DFT results

a 4-atom Rh cluster on bare α-MoO3(010), lowest form found, unreacted with the surface
functional: r²SCAN+rVV10
remark: this method missed its lab check; an atom lies within the surface
energy gain per atom on clustering of isolated adatoms (positive if clustering is favourable): 0.38 eV
energy per atom relative to the bulk metal: 1.92 eV
cluster binding energy per atom with respect to atoms in vacuum (> 0 if bound): 3.87 eV
fragmentation energy, N → 2 + 2 atoms, both fragments adsorbed: 0.67 eV

Ag at the (11-21)[1-100] symmetric tilt grain boundary in hcp Ru, most stable site, one solute atom per 0.84 nm²
functional: r2SCAN
distance from the Ag solute to the nearest Ru atom: 2.60 angstrom
q_Bader of the Ag solute: -0.12 e
Voronoi cell volume of the Ag solute: 14.5 Å³

N_O in orthorhombic Hf0.5Zr0.5O2 between TiN(111) electrodes with 5.6 extra O per nm², o-Hf0.5Zr0.5O2, interface 1, distance to outer electrode plane 4.0 Å, first shell 2 Hf + 1 Zr, 6.3×10¹³/cm²
functional: LAK
remark: one site in one model; not checked against measurements
E_f at the electrode's E_F (N2 and O2 molecule references): 2.56 eV

free-standing (101) slab of polar orthorhombic (Pca21) Hf0.5Zr0.5O2 with 8 cation layers, polarization along c, alternating Hf and Zr planes, 2 O per 37 Å² cell on each surface replaced by 2 F each
functional: r²SCAN+rVV10
remark: not checked against measurements; it may have no barrier to the lower form; only metastable
deviation of the cation interplanar spacing d_7,8 from its bulk value (planes indexed from the surface with positive polarization charge): -4.2 %